## interstitial H near the interface of amorphous SiO2 on β-Ga2O3(010), 0.0 Å into the β-Ga2O3 from interface 2, bonded to 1 O at charge +1, bonded to 1 Ga at charge -1
r2SCAN results
remark: one site in one model; shallow levels aren't counted
stable charge across the gap of β-Ga2O3: 1 e